Relaxed structures from a DFT study of the aqueous equilibrium [Pd(C2O4)(H2O)2] ⇌ [Pd(C2O4)(OH)(H2O)]⁻ + H⁺; ligand, in any protonation state: oxalate

They can include metastable forms and fragments. Learned potentials proposed many of the starting structures.

A dissolved species (2 C, 3 H, 6 O and 1 Pd atoms, charge -1, singlet), relaxed in B3LYP-D4 in a continuum of water:
12
pbc="F F F"
Pd -0.673 0.119 -0.047
O 0.946 -0.806 -0.893
C 2.061 -0.492 -0.33
O 3.164 -0.922 -0.663
C 1.945 0.515 0.861
O 0.745 0.913 1.137
O 2.949 0.879 1.466
O -2.075 -0.711 -1.361
O -2.2 1.035 0.823
H -1.844 1.649 1.483
H -2.983 -0.497 -1.083
H -2.034 -1.683 -1.395

A dissolved species (2 C, 3 H, 6 O and 1 Pd atoms, charge -1, singlet), relaxed in B3LYP-D4 in a continuum of water:
12
pbc="F F F"
Pd -0.315 -0.567 -0.123
O -0.035 1.457 -0.063
C 0.974 1.813 0.655
O 1.334 2.974 0.839
C 1.766 0.638 1.317
O 1.313 -0.547 1.065
O 2.745 0.869 2.022
O -0.406 -2.55 -0.058
O -2.029 -0.48 -1.318
H -1.188 -2.851 -0.546
H -2.128 0.383 -1.757
H -2.031 -1.139 -2.034

A dissolved species with 12 outer waters (2 C, 27 H, 18 O and 1 Pd atoms, charge -1, singlet), relaxed in B3LYP-D4 in a continuum of water:
48
pbc="F F F"
Pd -0.762 -0.543 -1.296
O 0.468 -1.948 -2.119
C 1.524 -2.197 -1.419
O 2.386 -3.017 -1.716
C 1.658 -1.356 -0.111
O 0.696 -0.522 0.115
O 2.633 -1.516 0.618
O -2.136 -0.644 -2.836
O -1.93 0.788 -0.365
H -1.416 1.61 -0.211
H -2.942 -0.087 -2.633
H -2.443 -1.588 -3.002
O -1.385 1.031 3.693
H -1.876 1.83 3.936
H -1.979 0.526 3.071
O 0.616 0.194 5.516
H 1.391 0.593 5.068
H -0.133 0.426 4.927
O -2.683 -3.162 -3.4
H -3.401 -3.275 -4.041
H -1.845 -3.254 -3.923
O -0.825 -0.338 -5.309
H -1.336 -0.307 -4.471
H -1.482 -0.196 -6.007
O 0.751 1.517 2.029
H 0.787 0.741 1.426
H -0.027 1.351 2.616
O -0.396 3.133 0.129
H 0.066 2.669 0.87
H -0.921 3.826 0.556
O -0.224 -3.009 -4.595
H 0.149 -2.743 -3.725
H -0.388 -2.144 -5.03
O 2.674 1.363 3.928
H 2.012 1.501 3.2
H 2.995 2.248 4.162
O -4.025 0.965 -1.902
H -4.071 1.817 -2.36
H -3.277 1.054 -1.233
O 4.359 -0.242 2.426
H 3.704 -0.652 1.823
H 3.822 0.341 3.01
O -2.791 -0.331 1.861
H -3.75 -0.197 1.881
H -2.478 0.106 1.01
O 6.013 1.345 0.907
H 5.43 0.776 1.469
H 6.791 1.518 1.457

A dissolved species with 12 outer waters (2 C, 27 H, 18 O and 1 Pd atoms, charge -1, singlet), relaxed in B3LYP-D4 in a continuum of water:
48
pbc="F F F"
Pd -1.587 -0.078 -0.582
O -0.023 -0.025 -1.913
C 0.9 0.808 -1.582
O 1.932 1.013 -2.222
C 0.639 1.587 -0.26
O -0.457 1.319 0.344
O 1.476 2.403 0.148
O -2.68 -1.463 -1.647
O -3.043 0.017 0.781
H -2.618 -0.113 1.657
H -3.484 -1.742 -1.132
H -2.155 -2.293 -1.86
O -3.422 2.689 1.281
H -2.76 2.799 1.993
H -3.333 1.734 1.035
O 2.219 -1.03 0.794
H 2.889 -0.336 0.629
H 1.77 -0.734 1.618
O 2.869 -2.653 -4.358
H 3.146 -2.379 -5.245
H 3.325 -2.027 -3.741
O -1.517 2.69 3.41
H -0.546 2.793 3.249
H -1.702 3.172 4.23
O -1.209 -3.556 -2.31
H -0.63 -3.076 -2.964
H -1.707 -4.203 -2.833
O 1.167 2.69 2.858
H 1.311 2.716 1.881
H 1.807 3.307 3.244
O -4.702 -1.855 0.068
H -4.166 -1.099 0.47
H -5.54 -1.461 -0.215
O 1.066 -0.116 3.17
H 1.2 0.856 3.136
H 0.09 -0.211 3.223
O 4.017 1.182 0.374
H 3.225 1.741 0.236
H 4.365 1.459 1.234
O 3.919 -0.929 -2.524
H 3.235 -0.23 -2.433
H 4.73 -0.456 -2.762
O -1.736 -0.043 3.292
H -2.175 -0.429 4.065
H -1.742 0.935 3.442
O 0.226 -1.96 -3.919
H 1.17 -2.198 -4.079
H 0.24 -1.215 -3.28
